Simulation summary

Task: estimate the DFT-PBEsol result for MgO (halite structure) ((001) film at -2% biaxial strain, space group I4/mmm, pseudocubic axes a ≤ b, single domain at 0 K and fixed strain) (remark: not checked against measurements; r2SCAN+rVV10 misses the rise in permittivity seen in real (Be,Mg)O films).
Answer: orientationally averaged static dielectric constant 9.73, out-of-plane static dielectric constant 12.7, static ε_r (E ∥ a) 8.24, static permittivity in the b direction 8.24 and zero-frequency relative permittivity for E ∥ c 12.7

Task: estimate the ωB97M-V/SMD//B3LYP-D4 with no outer waters result for the aqueous conversion of [Zn(H3SiO4)(H2O)5]⁺ (octahedral, singlet, ligand bound by 1 O, protonated at O ×3) to [Zn(H3SiO4)(H2O)4]⁺ (trigonal bipyramidal, singlet, ligand bound by 1 O, protonated at O ×3) (balanced by liquid water; ligand, in any protonation state: silicate) (remark: not checked against measurements).
Answer: standard free energy change ΔG° at 25 °C 6.4 kJ mol⁻¹

Q: What does HSE06-D3//r2SCAN+rVV10 give for AsH3 on NH2/H-terminated Si(100)-(2×1), one of each per dimer, with the NH2 groups all on one side of the dimer row (coverage 0.85 per nm², intact) (remark: not checked against measurements)?
A: The adsorption energy E_ads (negative = exothermic) is -0.28 eV.

Task: estimate the HSE06 on r2SCAN geometries result for an O atom (bonded to 4 In; 3.77 Å from the defect) at an O vacancy (charge 0; the missing O was bonded to 3 In; nearest metals In at 1.7 Å, In at 2.0 Å, In at 2.6 Å, Zn at 3.3 Å and In at 3.6 Å) in amorphous In-Ga-Zn-O (In:Ga:Zn = 3:1:1) (remark: such values missed their lab check; a learned potential made the glass).
Answer: ¹⁷O C_Q -3.33 MHz

Task: estimate the HSE06 on r2SCAN+rVV10 geometries result for P42/nmc-phase Hf0.5Zr0.5O2 whose cation sites are 3.12% Mg and whose O sites are 1.56% vacant, the vacancies compensating the dopant (clamped to the polar phase's (001) plane at -3% biaxial strain, in its own lowest orientation, one quasi-random Zr16Hf15MgO63 cell) (remark: not checked against measurements).
Answer: calculated VBM–CBM gap (counting any defect levels) 5.65 eV

Q: What does DD-r2SCAN give for N_O in monoclinic GaInO4Zn (space group P2/m) (with its cations ordered, in its lowest form at each charge) (remark: the supercell may bias an open shell's anisotropy; not checked against measurements)?
A: The lowest principal elastic dipole moment at charge 0 (positive sign: defect expands the lattice) is 1.7 eV, the intermediate eigenvalue of the elastic dipole tensor in charge state 0 (positive for lattice expansion) is 2.5 eV and the largest eigenvalue of the defect force-dipole tensor at charge 0 (positive when the defect expands the lattice) is 4.0 eV.

Q: What does r2SCAN+rVV10//rev-vdW-DF2 give for the reaction WH(Cp)* → WH* + (Cp)* on W(110) (remark: this method puts whole depositions too far uphill)?
A: The reaction energy for separately adsorbed reactants and products is 0.42 eV.

Q: What does rev-vdW-DF2//r2SCAN+rVV10 give for the reaction Ru(chd)(CO)3 → C9H7O3Ru* + H* (by C-H scission, with the H going to the surface's N; Ru(chd)(CO)3 = tricarbonyl(1,3-cyclohexadiene)ruthenium) on clean TiN (100) facet (1.16 nm² cell) (remark: r2SCAN+rVV10 missed its lab check on barriers)?
A: The activation barrier from the adsorbed state is 1.26 eV and the E_TS relative to the separated reactants is 0.16 eV.